Calculated properties

Calculations on cubic MgO(100) with an orthorhombic Sc₂S₃(001) overlayer with r²SCAN+rVV10 yield an ideal work of separation of 0.64 J m⁻², a shortest nearest-neighbour distance across the interface of 2.13 Å and an interface dipole (ID) of 1.63 eV. Calculations on tetragonal ZnSnAs₂(110) with a cubic InAs(110) overlayer with r²SCAN+rVV10 yield a work of separation W_sep of 1.48 J m⁻², a smallest atom-to-atom distance between the two slabs of 2.43 Å and an interfacial dipole step Δ_dip of -0.13 eV. With r²SCAN+rVV10, we obtain for the polar orthorhombic hafnia-type HfO₂(100)/Pt(111) interface (remark: this method failed a lab check: a work of adhesion's change between two substrates) an ideal work of separation of 1.42 J m⁻², a work of adhesion (capped at twice the metal surface energy) of 1.42 J m⁻² and a Young contact angle θ_Y of 109 deg. Calculations on cubic Rb₂Te(111) with a rhombohedral MnTiO₃(0001) overlayer with r²SCAN+rVV10 yield an ideal work of separation of 0.56 J m⁻², a shortest nearest-neighbour distance across the interface of 2.77 Å and an interface dipole (ID) of 1.18 eV. Calculations on cubic YZn(100) with a cubic LaMg(100) overlayer with r²SCAN+rVV10 yield an ideal work of separation of 2.15 J m⁻², a shortest nearest-neighbour distance across the interface of 2.94 Å and a contact potential difference of -1.84 eV. Calculations on orthorhombic LaInO₃(100) with a cubic NiAl(110) overlayer with r²SCAN+rVV10 (remark: this method failed a lab check: work of separation) yield an ideal work of separation of 1.72 J m⁻². With r²SCAN+rVV10, we obtain for I4/mcm TiSb2(112) on P42/mnm MgF2(101) (remark: this method failed a lab check: work of separation) an ideal work of separation of 0.53 J m⁻². Calculations on tetragonal Mo₅Si₃(100) with a rhombohedral Mo₃Te₄(101̄1) overlayer with r²SCAN+rVV10 yield an ideal work of separation of 1.47 J m⁻², a shortest nearest-neighbour distance across the interface of 2.60 Å and a contact potential difference of 0.72 eV. Calculations on cubic BaZrO₃(100) with a hexagonal CdSe(101̄0) overlayer with r²SCAN+rVV10 yield an ideal work of separation of 0.64 J m⁻², a shortest nearest-neighbour distance across the interface of 2.20 Å and an interface dipole (ID) of 2.52 eV. With r²SCAN+rVV10, we obtain for rhombohedral Al₄C₃(0001) with a tetragonal Tb₂O₂Te(101) overlayer an ideal work of separation of 0.91 J m⁻², a shortest nearest-neighbour distance across the interface of 1.94 Å and an interface dipole (ID) of -0.95 eV. Calculations on orthorhombic BaTiO₃(100) with an orthorhombic BaZnOS(010) overlayer with r²SCAN+rVV10 yield an ideal work of separation of 0.62 J m⁻², a shortest nearest-neighbour distance across the interface of 2.60 Å and an interface dipole (ID) of -0.38 eV. Calculations on the Hf-terminated SrHfO₃(010)/Pt(111) interface with r²SCAN+rVV10 (remark: this method failed a lab check: a work of adhesion's change between two substrates) yield an ideal work of separation of 1.46 J m⁻², a work of adhesion (capped at twice the metal surface energy) of 1.46 J m⁻² and a Young contact angle θ_Y of 108 deg.